compound, space group, system, measured, method, remark, net magnetic moment μ [Bohr magnetons per atom]
tetragonal AgInMnTe2, I-4m2, -, -, DFT-LDA, -, 0.00
tetragonal UPd2Si2, I4/mmm, "biaxial ε_∥ = +1.2%, (001) plane", -, LDA (VWN), -, 0.00
Ta4Ru2CoCu, Amm2, -, -, GGA-PBEsol, -, 0.00
TiMoVO6, P-31c, on the lattice of TiMoTaO6, -, HSE06 hybrid DFT, -, 0.33
trigonal WV2S2Se4, P3m1, AFM stacking of FM (11-20) layers, -, HSE06+D3(BJ), -, 0.00
monoclinic CrFe2S4, Cm, -, -, vdW-DF-C09, "doubtful: the cells may be in different spin or electronic states, so their differences needn't come from the stated change", 1.10
orthorhombic NdBr3, Cmcm, -, -, rev-vdW-DF2, -, 0.75
CaRuCoO6, P-31m, -, -, GGA-PBEsol, -, 0.20
Ti3Te4, R-3m, on the lattice of Sn3Te4, -, rev-vdW-DF2, -, 0.53
Ni, Pm-3n, -, Ni (Fm-3m): saturation moment per atom 0.606 μB (extrapolated to 0 K), DFT-LDA, -, 0.59
tetragonal Pb2RuTaO6, P4/mmm, -, -, rMS-RPBEl, -, 0.10
orthorhombic MnFePtNi, Imm2, -, -, MS-PBEl, -, 0.00
Pb4MnSe2Te3, I4mm, -1.2% biaxial strain in the (001) plane, -, GGA-PBEsol, not the ground state, 0.50
KMnF3, I4/mcm, +1.5% uniaxial strain along [001], -, HSE06 hybrid DFT, not the ground state, 1.00
gaspéite (NiCO3), -, "ε_[1-100] = +2%, uniaxial", -, r2SCAN meta-GGA, not the ground state, 0.40
monoclinic Sc4Mn2Fe2Si3Ge, Pm, "biaxially strained by +3% in the (010) plane, cell otherwise fixed", -, r2SCAN meta-GGA, -, 1.02